Computed values

compound & case & method & remark & Al-O bond distance [Å] & shortest Al–C bond [Å] & d$_{max}$(Al–C) [Å] & Al–F(surf) bond length [Å] & height relative to the topmost heavy atom of the surface before adsorption [Å] \\
\hline
β-phase Si$_3$N$_4$(0001) with F and NH densities of 6.0 and 6.0 per nm² & Al atom (bonded to O and 2 C, and to F of the surface) of intact adsorbed AlMe2(OiPr), coverage 0.67 per nm² & r2SCAN+rVV10 & at best metastable, as a reacted form is lower & 1.74 & 1.95 & 1.96 & 1.98 & 1.9 \\